| compound | symmetry | system | method | result | measured |
|---|---|---|---|---|---|
| Ag2BeSnTe4 | I-42m | temperature: 300 | Boltzmann equation in the hybrid HSE06 | average κ_L at 300 K (HSE06, BTE) 2.30 W/m-K; smallest principal value of the HSE06 BTE lattice thermal conductivity tensor at 300 K 1.80 W/m-K; ratio of maximum to minimum directional lattice thermal conductivity at 300 K from the Boltzmann transport equation with HSE06 1.42; average fractional linewidth Γ/ω at T = 300 K from the HSE06 phonon BTE 2.73 %; off-diagonal share of the lattice thermal conductivity at 300 K in an HSE06 BTE calculation 3.88 % | - |
| C49 HfSi2 | Cmcm | - | the Boltzmann equation for a metal (on r²SCAN's electron-phonon coupling, with PBEsol's spin-orbit correction) | electronic mean free path ℓ at T = 300 K from r²SCAN, with any spin–orbit coupling correction included 13.4 nm; intrinsic (phonon-limited) resistivity ρ at 300 K 18.20 μΩ·cm; r2SCAN resistivity of a square wire of width 8 nm at 300 K, including any spin-orbit correction 30.9 μΩ·cm; electron transport relaxation time τ_tr at 300 K (Drude model, r2SCAN, incl. any SOC correction) 18.1 fs; r2SCAN electrical resistivity anisotropy ratio (max/min, including any SOC correction) 3.18; minimum over directions of the phonon-limited resistivity ρ at 300 K (r2SCAN, with SOC correction if any) 12.85 μΩ·cm | resistivity = 45 μΩ cm |